First-principles data

- Ti3NbN2 (No. 44): PET-OMat-S (machine-learned potential) atomic volume 13 Å³ per atom
- Ga2SbTe3Se (No. 8): r2SCAN atomic volume 31 Å³ per atom